Calculated properties

compound  symmetry  system  functional  remark  result  lab value
MgS  Pmmn  neutral Mg vacancy (site 2 of 2), 72-atom cell, S-rich  LDA  doubtful: it includes the strain energy of another functional's geometry  formation energy E_f 3.32 eV  -
Hf2AuN  #194  Sb(Au), 1 in 8  PBEsol  -  mean density of states in a window of roughly ±0.4 eV centred on EF 0.455 states/eV per atom  -
ordered Mg3In0.5Al0.5  #123  Ag(Mg) (next to 2 Al, 2 In and 8 Mg), 16.7% Ag  PBEsol  -  mean density of states in a window of roughly ±0.4 eV centred on EF 0.394 states/eV per atom  -
Sc4GeO8  #12  (100) surface, 5.0 Å film  vdW-DF3-opt2  -  valence band maximum below the vacuum level 6.43 eV  -
SnAs  I4mm  neutral As vacancy, 32-atom cell  TASK  -  mean density of states in a window of roughly ±0.4 eV centred on EF 0.264 states/eV per atom  -
Ti2PdCu2Zn2  #166  (10-11) surface, 3.6 Å film  HSE06  doubtful: it includes the strain energy of another functional's geometry  surface energy per unit area 1.58 J/m2  -
PtZnAg7  Imm2  -  PET-OMat-S (machine-learned potential)  -  arithmetic mean of the Voigt and Reuss shear moduli 26.76 GPa; polycrystalline Young's modulus (Hill) 73.57 GPa; maximum zone-centre phonon frequency ω_max of the modelled cell 157.0 1/cm; ΔE_mix vs. I4/mmm PtZn8 and I4/mmm PtAg8 -14.65 meV per atom; VRH Poisson's ratio 0.375; polycrystalline longitudinal sound velocity 3.496 km s⁻¹  -
MgTi4N5  #71  (010) surface, 6.3 Å film  PBEsol  -  work function φ 2.96 eV  -
Li8Pb3  #12  (110) surface, 12.1 Å film  HISS  doubtful: it includes the strain energy of another functional's geometry  surface energy per unit area 0.73 J/m2  -
TiRuSi  #62  (100) surface, 12.1 Å film  HISS  doubtful: it includes the strain energy of another functional's geometry  surface energy per unit area 3.29 J/m2  -
Lu2ZrO5  Cmcm  (010) surface, 10.9 Å film  rev-vdW-DF2  -  EA 3.64 eV  -
HfFe5B2  #71  Ni(Fe) (9-fold site), 1 in 15  BLYP  -  mean density of states in a window of roughly ±0.4 eV centred on EF 0.667 states/eV per atom; electron spin polarization in an energy window around EF -23.86 %; total magnetization of the cell 26.16 μB; maximum site-projected spin moment 2.031 μB  -
Ga2SnTe  I-42d  -  r2SCAN  -  lattice parameter a 6.194 Å; lattice constant c 12.50 Å  -
Mn4Rh3AuSb4  #215  -  PBEsol  -  mean density of states in a window of roughly ±0.4 eV centred on EF 0.476 states/eV per atom; electron spin polarization in an energy window around EF 34.41 %; maximum site-projected spin moment 3.590 μB; magneto-crystalline anisotropy energy per atom (positive values indicate an easy axis) 0.000 meV per atom; magnetocrystalline anisotropy constant K (K > 0 for an easy axis) 0.000 MJ/m³; orbital contribution to the magnetic moment of the most magnetic element 0.029 μB  -
Hf3Rh3Ni2B  #189  B(Ni)[0], 27-atom cell  PBEsol  -  mean density of states in a window of roughly ±0.4 eV centred on EF 0.418 states/eV per atom  -
monoclinic GdNbO4  -  (110) surface, 14.4 Å film  HSE06  doubtful: it includes the strain energy of another functional's geometry  surface energy per unit area 1.07 J/m2  -
Hf2TiNi2  #71  (001) surface, 8.4 Å film  vdW-DF3-opt2  -  calculated electronic band gap 0.00 eV  -
InFeB2O6  #148  Hg(In), 1 in 7  LDA  not the ground state; doubtful: the moment doesn't fit the electron count, so bands are partly filled on this k-mesh  total magnetization of the cell 30.47 μB; maximum site-projected spin moment 3.917 μB  -
Ta2WMo2Si3  #15  Pb(Ta), 1 in 8  MACE-MPA-0 (machine-learned potential)  -  substitutional energy 4.15 eV  -
Cd5Zn3Se6Te2  #160  Cd(Te)[0] (next to 4 Cd), 48-atom cell, from the pure elements  rev-vdW-DF2  doubtful: it includes the strain energy of another functional's geometry  formation energy E_f 1.80 eV  -
Ru2CoAl3  #164  -  PBEsol  -  mean density of states in a window of roughly ±0.2 eV centred on EF 0.727 states/eV per atom  -
Ti3Ir4In  #123  Cd(In), 1 in 4  PET-OMat-S (machine-learned potential)  -  substitutional energy 0.40 eV  -
OsO2Cl2  -  I(Cl) in a sheet, 1 in 8  PBEsol+SOC  doubtful  mean density of states in a window of roughly ±0.4 eV centred on EF 0.664 states/eV per atom; total magnetization of the cell 0.000 μB; maximum site-projected spin moment 0.000 μB  -
Au4Al  #65  (010) surface, 4.9 Å film  HSE06  -  calculated electronic band gap 0.00 eV  bulk Au4Al (P213): band gap = 0 eV (a metal, no gap)
MnAu2Ga  Fm-3m  Ge substituting for Ga, 1 in 8  AM05  doubtful  total magnetization of the cell 32.39 μB  -
Au2AgIn2  #59  -  r2SCAN  -  mean density of states in a window of roughly ±0.2 eV centred on EF 0.316 states/eV per atom  -
CoPt2O6  #162  (10-10) surface, 13.2 Å film  PET-OMat-S (machine-learned potential)  -  surface energy per unit area 2.21 J/m2  -
CaThI6  #12  two-dimensional structure, 2 layers  rVV10  -  valence band maximum below the vacuum level 6.45 eV  -
Mn3FeNi12  #65  Fe(Mn)[0] (site 2 of 2), 32-atom cell  PBEsol  -  mean density of states in a window of roughly ±0.4 eV centred on EF 0.920 states/eV per atom; electron spin polarization in an energy window around EF -4.84 %; total magnetization of the cell 38.58 μB; maximum site-projected spin moment 3.178 μB  -
BiSb3Se6  #11  (100) surface, 11.4 Å film  HISS+SOC  -  EA 4.47 eV  -
Al2GeTe  I-42d  -  PET-OMat-S (machine-learned potential)  -  bulk modulus K 47 GPa  -
InAl2NP2  I-4m2  (100) surface, 9.4 Å film  HISS  -  calculated electronic band gap 1.56 eV  -